When a 2D sheet of ordered ZrS0.5Se1.5 is calculated with GGA-PBEsol, the valence band maximum below the vacuum level is 5.63 eV.
When a sheet of ZrBrCl (R3m) (1 layer) is calculated with N12-SX (remark: doubtful), the valence band maximum below the vacuum level is 4.23 eV.
When the (11-20) surface of RbNdS2 (R-3m) (4.1 Å film) is calculated with r²SCAN, the valence band maximum below the vacuum level is 4.99 eV.
When the (100) surface of Cd3SnSe4 (I-42m) (12.5 Å film) is calculated with GGA-PBEsol, the valence band maximum below the vacuum level is 5.26 eV.